Q: What does r²SCAN shifted to the HSE06 gap give for Li2Sc(HPO4)(PO4) (P21, No. 4)?
A: The direct absorption onset at α = 1 μm⁻¹ is 7.05 eV, the calculated blueshift of the absorption onset from the bandgap is 0.09 eV, the direct absorption onset at α = 10 μm⁻¹ is 7.21 eV, the coefficient of direct absorption for 589 nm light is 0.00 per μm and the ideal solar cell efficiency for a 0.5 μm thick absorber with direct absorption only is 0.0 %.

Q: What does r2SCAN give for PdSb2O4 (P4/ncc)?
A: The calculated SOC-corrected band gap is 0.00 eV.

Q: What does r2SCAN give for Pd3Zn2Si (Cmmm, No. 65)?
A: The Pd 4d contribution to N(EF) in states per eV per Pd atom is 0.23, the Zn 3d contribution to N(EF) in states per eV per Zn atom is 0.007 and the Si 3p contribution to N(EF) in states per eV per Si atom is 0.39.

Task: estimate the r2SCAN result for Li4Ce3PaSe8 (R-3m, No. 166).
Answer: E_form -1.8 eV/atom

Task: estimate the HSE06 result for Ag3PdBr7 (Cm, No. 8).
Answer: calculated VBM–CBM gap 0.8 eV

Q: What does HSE06 give for Ba2CuF6 (Cmce)?
A: The maximum absolute local magnetic moment on Cu (atomic-sphere integration) is 0.81 μB.

Q: What does r²SCAN+rVV10 give for Tl2InP2S7 (C2/m, No. 12)?
A: The Tl 6s electron count per atom (filled states) is 1.9, the centre of gravity of the occupied Tl 6s states with respect to the top of the valence band is -3.80 eV, the Tl 6p electron count per atom (filled states) is 0.9, the In 5s electron count per atom (filled states) is 0.9, the centre of gravity of the occupied In 5s states with respect to the top of the valence band is -6.20 eV and the In 5p electron count per atom (filled states) is 1.6.

Task: estimate the r2SCAN result for Mn5Ge3 (P63/mcm, No. 193).
Answer: Mn 3d electron count per atom (filled states) 5.8, centroid of the occupied Mn 3d PDOS (EF = 0) -2.59 eV, Ge 4s electron count per atom (filled states) 1.5, centroid of the occupied Ge 4s PDOS (EF = 0) -9.74 eV, Ge 4p electron count per atom (filled states) 3.3 and centroid of the occupied Ge 4p PDOS (EF = 0) -4.12 eV

Q: What does r²SCAN+rVV10 give for RbAuTe4 (C2/c, No. 15)?
A: The Rb 4p electron count per atom (filled states) is 6.0, the centre of gravity of the occupied Rb 4p states with respect to the top of the valence band is -11.26 eV, the Au 5d electron count per atom (filled states) is 9.5, the centre of gravity of the occupied Au 5d states with respect to the top of the valence band is -4.65 eV, the Te 5s electron count per atom (filled states) is 1.9 and the centre of gravity of the occupied Te 5s states with respect to the top of the valence band is -11.02 eV.

Task: estimate the r²SCAN+rVV10 result for RbNiNpSe3 (P21/m, No. 11).
Answer: Ni 3d contribution to N(EF) in states per eV per Ni atom 0.44, Np 6d contribution to N(EF) in states per eV per Np atom 0.062, Np 5f contribution to N(EF) in states per eV per Np atom 0.72 and Se 4p contribution to N(EF) in states per eV per Se atom 0.11

Q: What does r2SCAN give for Ho3Os (Pnma, No. 62)?
A: The elastic tensor component C44 is 28.5 GPa, the elastic tensor component C55 is 43.7 GPa and the elastic tensor component C66 is 39.3 GPa.

Q: What does r2SCAN give for La2CuSn3 (Fmmm, No. 69)?
A: The free-carrier plasma frequency is 2.45 eV, the vF,rms is 4.05 ×10⁵ m/s, the resistivity–mean free path product (ρλ) is 35.9 ×10⁻¹⁶ Ω m², the lowest plasma frequency ωp is 2.20 eV, the maximum plasma frequency is 2.75 eV and the resistivity scaling figure of merit ρλ for the best axis is 30.6 ×10⁻¹⁶ Ω m².

Task: estimate the r2SCAN result for BaLa2MnN4 (Cmcm).
Answer: Ba 5p electron count per atom (filled states) 5.9, centroid of the occupied Ba 5p PDOS (EF = 0) -13.59 eV, La 5d electron count per atom (filled states) 1.5, centroid of the occupied La 5d PDOS (EF = 0) -2.82 eV, La 4f electron count per atom (filled states) 0.2 and centroid of the occupied La 4f PDOS (EF = 0) -2.13 eV

Task: estimate the r2SCAN result for HgCd5O6 (C2/m).
Answer: interband absorption onset energy 1.52 eV, absorptance averaged over the solar spectrum in the opaque limit 79 %, luminous transmittance of a 10 nm thick film 69 %, width of the photon-energy range with hyperbolic dispersion 0.00 eV and average interband contribution to Im(ε) in the 800–2500 nm range 0.19

Task: estimate the r²SCAN+rVV10 result for Na3InBr6 (P-31c, No. 163).
Answer: average Bader charge of Na 0.88 e, average Bader charge of In 1.54 e and average Bader charge of Br -0.69 e

Q: What does r²SCAN+rVV10 give for KAl2(PO4)2(OH)·4H2O (Pba2, No. 32)?
A: The electron effective mass m* is 0.55 m₀.

Q: What does r2SCAN give for La5CoAu2 (Pbam, No. 55)?
A: The E_form is -0.5 eV/atom.

Task: estimate the r²SCAN+rVV10 result for arsenic triselenide (Pnma, No. 62).
Answer: electron effective mass along the b axis 0.12 m₀, effective electron mass in the c direction 0.76 m₀ and electron effective mass along a 4.1 m₀
Experiment gives As2Se3 (phase not stated) an electron mass of 0.36 m_e.

Task: estimate the r²SCAN+rVV10 result for C13H12HgN8 (P-1, No. 2).
Answer: me* (15° from [01−1]) 3.6 m₀, me* (18° from [100]) 21 m₀ and me* (21° from [1−1−1]) 35 m₀

Q: What does HSE06 give for KAgPu2S4 (Cmcm, No. 63)?
A: The calculated smallest direct gap is 1.76 eV.

Q: What does HSE06 give for Ba3InPu2O9 (P-3m1, No. 164)?
A: The calculated VBM–CBM gap is 1.4 eV.

Task: estimate the r2SCAN result for TiPd9Sn2 (P4/mmm, No. 123).
Answer: electric field gradient Vzz at Ti 0.62 ×10²¹ V/m², asymmetry parameter η of the Ti EFG tensor 0.00, Ti quadrupolar coupling constant CQ (absolute value) 3.70 MHz, maximum titanium nuclear quadrupole resonance (NQR) frequency 0.793 MHz, electric field gradient Vzz at Sn 0.64 ×10²¹ V/m² and asymmetry parameter η of the Sn EFG tensor 0.00

Task: estimate the r²SCAN+rVV10 result for La3As2Se (Immm, No. 71).
Answer: imaginary part of the interband dielectric function at 3 eV 5.8 and imaginary part of the interband dielectric function at 5 eV 8.3

Q: What does r²SCAN + spin-orbit coupling give for Cu4GeP8 (I41/a, No. 88)?
A: The valence-band spin splitting is 0.00 meV, the coefficient α of the SOC-induced valence-band spin splitting is 0.00 eV Å, the magnitude of the conduction-band spin splitting is 0.00 meV and the CB spin-splitting coefficient α is 0.00 eV Å.

Task: estimate the HSE06 result for Sc6BiSb3As2 (C2/m, No. 12).
Answer: calculated SOC-corrected band gap 0.00 eV

Q: What does r2SCAN give for Ti3Ru2Sn3 (P-62m, No. 189)?
A: The Ru quadrupolar coupling constant CQ (absolute value) is 26.7 MHz, the maximum ruthenium nuclear quadrupole resonance (NQR) frequency is 8.02 MHz, the electric field gradient Vzz at Sn is -13.0 ×10²¹ V/m² and the asymmetry parameter η of the Sn EFG tensor is 0.53.

Q: What does r²SCAN+U give for Cs3Mo4O4(PO4)3 (P1, No. 1)?
A: The volume per atom is 20 Å3/atom.

Q: What does r2SCAN give for ordered Hf0.5Ti0.5Ni2 (F-43m, No. 216)?
A: The imaginary part of the interband dielectric function at 0.5 eV is 66, the imaginary part of the interband dielectric function at 0.75 eV is 53, the imaginary part of the interband dielectric function at 1 eV is 59, the imaginary part of the interband dielectric function at 1.25 eV is 70, the imaginary part of the interband dielectric function at 1.5 eV is 52 and the imaginary part of the interband dielectric function at 2 eV is 27.

Q: What does r2SCAN give for WMnIr2 (I4/mmm, No. 139)?
A: The nearest-neighbour bond length d(Mn–Ir) is 2.71 angstrom and the nearest-neighbour bond length d(W–Ir) is 2.71 angstrom.

Task: estimate the r²SCAN + spin-orbit coupling result for Pb(SeO3)2 (P21/c, No. 14).
Answer: valence-band spin splitting 0.00 meV, coefficient α of the SOC-induced valence-band spin splitting 0.00 eV Å, magnitude of the conduction-band spin splitting 0.00 meV and CB spin-splitting coefficient α 0.00 eV Å

Task: estimate the r²SCAN+rVV10 result for Th3P4-type La3Te4.
Answer: centroid of the occupied Te 5p PDOS (EF = 0) -3.86 eV

Q: What does r2SCAN give for Sr2Ca2Zn3Si5 (P-6m2)?
A: The Sr 4d contribution to N(EF) in states per eV per Sr atom is 0.32, the Ca 3d contribution to N(EF) in states per eV per Ca atom is 0.066, the Zn 3d contribution to N(EF) in states per eV per Zn atom is 0.007 and the Si 3p contribution to N(EF) in states per eV per Si atom is 0.23.